{"compound": "Mo", "space_group": "Im-3m", "system": "Cl-Cl pair (Cl on Mo's site), 108-site supercell, 3.01 Å apart, on lattice sites 3.15 Å apart, sharing no host neighbours", "method": "r2SCAN meta-GGA", "displacement of Cl off the lattice site (the lower of its 2 distinct values) [Å]": 0.54, "displacement of Cl off the lattice site (the higher of its 2 distinct values) [Å]": 0.68}
{"compound": "bare Al(111)", "system": "C atom (in CH3; bonded to 3 H, and to Al of the surface) of the adsorbed product of the step GaMe3 → GaMe2* + Me*, coverage 0.91 per nm²", "method": "r2SCAN ΔSCF on r2SCAN+rVV10 geometries", "remark": "its lab check passed, but had no case like this; the product may have lower forms", "core-level C 1s binding energy (from the Fermi level, calibrated to one measured line) [eV]": 283.08}
{"compound": "an N dangling bond (backed by two Ga and one Al) with Se in place of the N near the interface of Si3N4 on the polar faces of Al0.25Ga0.75N", "system": "1.1 Å into the Al0.25Ga0.75N from interface 2, the N face, (000-1), of Al0.25Ga0.75N against Si3N4", "method": "r2SCAN meta-GGA", "remark": "one site in one model; shallow levels aren't counted", "stable charge across the gap of Al0.25Ga0.75N [e]": 0.00}
{"compound": "missing arsenic atom near the interface of In0.5Ga0.5P coherently grown on GaAs(001)", "system": "2.1 Å into the GaAs from interface 1, at a site bonded to 4 Ga", "method": "r2SCAN meta-GGA", "remark": "one site in one model; the defect moves or rebonds away from this site; includes a wider rearrangement of the stack; not converged with the cell's size; the same calculation in HSE06 missed its lab check", "effective correlation energy U (charge -2) [eV]": -0.30}
{"compound": "Zn replacing Al near the interface of an amorphous Al2O3 layer on amorphous In3GaZn2O8", "system": "1.3 Å into the amorphous Al2O3 from interface 1, at a site bonded to 4 O", "method": "HSE06 hybrid DFT", "remark": "one site in one model", "net spin moment (charge state +1) [μB]": 0.00, "length of the Zn atom's shortest bond, to O (charge state +1) [Å]": 1.907, "intrinsic atomic orbital (IAO) charge of the Zn atom (charge state +1) [e]": 1.55}
{"compound": "In-Ga-Zn oxide (amorphous, 2:1:3 metal atomic ratio)", "system": "O atom (bonded to 3 In and 1 Zn; 3.15 Å from the defect) at an O vacancy holding one H (charge +1; as H on metal; the missing O was bonded to 2 In, 1 Ga and 1 Zn; nearest metals Ga at 1.7 Å, In at 2.2 Å, In at 2.5 Å, Zn at 2.5 Å and Ga at 3.2 Å)", "method": "HSE06 on r2SCAN geometries", "remark": "such values missed their lab check; a learned potential made the glass", "quadrupole coupling C_Q of ¹⁷O [MHz]": 2.47}
{"compound": "La,Nb co-doped antipolar orthorhombic Pbca HfO2 with 6.25% La and 6.25% Nb on the cation sites", "system": "clamped to the polar phase's (001) plane at 0% biaxial strain, in its own lowest orientation, one quasi-random Hf28La2Nb2O64 cell", "method": "r2SCAN meta-GGA", "remark": "not checked against measurements", "shortest edge of the pseudocubic cell [Å]": 5.045, "middle edge of the pseudocubic cell [Å]": 5.070, "longest edge of the pseudocubic cell [Å]": 5.276}
{"compound": "homogeneous gas reaction in which RhCl3 oxidatively adds H2S to afford RhH(SH)Cl3", "method": "ωB97M-V//ωB97X-D3(BJ)", "remark": "this method missed its lab check on activation energies; a ground state's spin is unsure", "activation enthalpy at 298 K (from separated reactants, singlet path) [kJ/mol]": 65.5}
{"compound": "zinc-blende AlAs", "space_group": "F-43m", "system": "interstitial P, charge -1, no free-carrier scattering, 1e20 defects/cm³", "method": "r2SCAN + T-matrix and Boltzmann transport", "remark": "this method missed its lab check on dopants that give free carriers; the defect's scattering is probably a little low", "mean phonon-defect scattering rate from the force-constant change alone (0.5 THz) [ns⁻¹]": 0.059, "mean phonon-defect scattering rate from the force-constant change alone (1 THz) [ns⁻¹]": 1.2, "mean phonon-defect scattering rate from the force-constant change alone (1.5 THz) [ns⁻¹]": 9.6, "mean phonon-defect scattering rate from the force-constant change alone (2 THz) [ns⁻¹]": 63, "mean phonon-defect scattering rate from the force-constant change alone (3 THz) [ns⁻¹]": 84, "mean phonon-defect scattering rate from the force-constant change alone (4 THz) [ns⁻¹]": 71}
{"compound": "amorphous Ga-Zn oxide (Ga:Zn = 1:5)", "system": "Zn atom (bonded to 4 O at 1.92 to 2.08 Å) (the lower in coupling of 2 such), defect-free, quenched sample 6", "method": "LAK on r2SCAN geometries", "remark": "such values missed their lab check; a learned potential made the glass", "quadrupole coupling C_Q of ⁶⁷Zn [MHz]": 22.9}
{"compound": "aqueous cleavage of the Ge-S bond of Ge(OH)3-SGeH3 (a cluster model of sulfur-passivated germanium) by HF", "system": "3 further explicit waters, etchant at 1 mol/L, associative path", "method": "ωB97M-V/SMD//B3LYP-D4", "remark": "this method missed its lab check", "Gibbs energy barrier at 25 °C (largest rise from the reactants or any minimum reached first) [kJ/mol]": 70.2, "log10 of the Eyring rate per bond in s⁻¹ (25 °C, 1 mol/L of etchant)": 0.5, "log10 of the second-order Eyring rate constant per bond in L mol⁻¹ s⁻¹ (25 °C, dilute limit)": 0.5}
{"compound": "substitutional C on an O site with added H near the amorphous HfO2/amorphous InGaZn4O7 interface", "system": "0.2 Å into the amorphous HfO2 from interface 1", "method": "r2SCAN meta-GGA", "remark": "one site in one model; includes a wider rearrangement of the stack; the passivant doesn't stay bonded at the defect; not checked against measurements", "binding energy (positive if bound) relative to a free H atom (charge +4 before and after) [eV]": 1.16, "binding energy (positive if bound) relative to a free H atom (charge +3 before and after) [eV]": 2.60, "binding energy (positive if bound) relative to a free H atom (charge +2 before and after) [eV]": 2.31, "binding energy (positive if bound) relative to a free H atom (charge +1 before and after) [eV]": 3.06}